{"formula": "Si0.5Ge0.5(100)-(2×1), with one H on each dimer atom, after adsorbing 2.4 HCl per nm²", "case": "1.23 nm² surface cell", "xc": "r2SCAN+rVV10", "remark": "a rebuilt layer, which a real surface needn't reach; one random arrangement of the alloy", "r(H-Ge), average bond length for added H atoms bonded to 1 Ge [Å]": 1.536}